Within LAK on r2SCAN geometries, an In atom (bonded to 6 O; 3.80 Å from the defect) at interstitial H (charge -1; as H on metal; nearest metals In at 1.7 Å, Ga at 2.4 Å, In at 2.6 Å, In at 3.1 Å and In at 3.2 Å) in amorphous InGaZnO4 (remark: such values missed their lab check, which had only other elements; a learned potential made the glass; usually not the lowest form at this charge) is found to have a quadrupole coupling C_Q of ¹¹⁵In of -114 MHz.